Simulation summary

* P in Cmce, black-phosphorus-type structure, axes a < c < b, in tension along [100], other stresses relaxed: r²SCAN+rVV10 (remark: not checked against measurements; in r2SCAN+rVV10 an instability sets in before the peak) nominal tensile strain at the stress maximum 25 %
* CoFe in Pm-3m, in tension along [110], other stresses relaxed: GGA-PBEsol (remark: not checked against measurements; in PBEsol an instability sets in before the peak) nominal tensile strain at the stress maximum 25 %